Calculated properties

Calculations on an O atom (bonded to 3 In and 1 Zn; to 2 In and 1 Zn without the defect; 3.46 Å from the defect) at an O vacancy holding one H (charge -1; as H on metal; the missing O was bonded to 2 In, 1 Ga and 1 Zn; nearest metals Zn at 1.8 Å, Ga at 1.9 Å, In at 2.0 Å, In at 2.6 Å and In at 3.8 Å) in amorphous InGaZnO4 of low density (5.24 g/cm³) with r²SCAN (remark: such values missed their lab check; a learned potential made the glass; it may ionize in a larger cell; metals trap two of the electrons, and in HSE06 such forms are almost never as stable as charge +1) yield a ¹⁷O NMR quadrupolar coupling parameter C_Q of 2.25 MHz and an asymmetry ηQ of the quadrupole coupling tensor of 0.12.